Calculated properties

r2SCAN+rVV10 with independent particles and HSE06's gap, at long wavelengths predicts that Li2Sr5Ca10Si4S18 (space group R-3m, #166) has a zero-frequency birefringence at the independent-particle level of 0.038 and a n(0) (IPA) of 2.27.
r2SCAN+U with independent particles and r2SCAN+U's gap, at long wavelengths gives Ti2O3 (space group Pbcn, #60) a zero-frequency birefringence at the independent-particle level of 0.110 and a n(0) (IPA) of 2.53.
r2SCAN+U with independent particles and r2SCAN+U's gap, at long wavelengths predicts that Ta2V4O9 (space group C2/c, #15) has a zero-frequency birefringence at the independent-particle level of 0.311 and a n(0) (IPA) of 2.77.
r2SCAN+U with independent particles and r2SCAN+U's gap, at long wavelengths gives WMo2O6 (space group P42/mnm) a zero-frequency birefringence at the independent-particle level of 0.048 and a n(0) (IPA) of 2.62.
r2SCAN+rVV10 with independent particles and HSE06's gap, at long wavelengths predicts that Li2CaSi4S4 (space group P-3m1, #164) has a zero-frequency birefringence at the independent-particle level of 0.044 and a n(0) (IPA) of 2.55.
r2SCAN+U with independent particles and r2SCAN+U's gap, at long wavelengths gives Ba2CuO3 (space group Cmcm, #63) a zero-frequency birefringence at the independent-particle level of 0.322 and a n(0) (IPA) of 2.32.
r2SCAN with independent particles and HSE06's gap, at long wavelengths predicts that KUS3 (space group P6_3/mmc, #194) has a zero-frequency birefringence at the independent-particle level of 0.254 and a n(0) (IPA) of 2.46.
r2SCAN with independent particles and HSE06's gap, at long wavelengths gives CuSbTeSe (space group P2_1/m, #11) a zero-frequency birefringence at the independent-particle level of 0.604 and a n(0) (IPA) of 3.85.
an independent-particle absorption spectrum (r2SCAN, shifted to HSE06's gap) predicts that PrAc2RhO7 (space group Cmcm, #63) (remark: 4f levels left out) has a zero-frequency birefringence at the independent-particle level of 0.134, a polarization-dependent absorption edge shift of 0.03 eV, a n(0) (IPA) of 2.66, an electronic contribution to the relative permittivity at the independent-particle level of 7.05, a theoretical maximum solar cell efficiency for a film 50 nm thick of 18.4 % and a computed absorption onset offset E_onset − Eg of 0.12 eV.